Calculated properties

[transition-state theory on r2SCAN+rVV10] amorphous SiOCN with 11% H (modelled as Si40O40N18C10H14), one HF molecule (remark: not checked against measurements; the glass is a bond-switching model; for the intact gas, which may also react with the glass; uncertain by an order of magnitude or more; a real film may be far more permeable; in some cells one of the path's saddles is unconfirmed, so the barrier may be too low, or the gas only turns or shifts at the saddle): log₁₀[P/(mol m⁻¹ s⁻¹ Pa⁻¹)] for the dilute gas at 200 °C, 5-cell median = -11.7, log₁₀[P/(mol m⁻¹ s⁻¹ Pa⁻¹)] for the dilute gas at 400 °C, 5-cell median = -12.2
[HSE06] bixbyite indium oxide, point defect Na_In, charge -1, spin 1/2, on the In site with 6 O at a mean 2.18 Å, about C1 symmetry, nucleus: In with 6 O at 2.12 to 2.22 Å, 2.16 Å from the atom with the most spin (remark: this charge is never the stable one; the isotropic part lacks core polarization): A_iso(¹¹⁵In) = -108 MHz, b(¹¹⁵In) (A∥ = a + 2b) = -2.32 MHz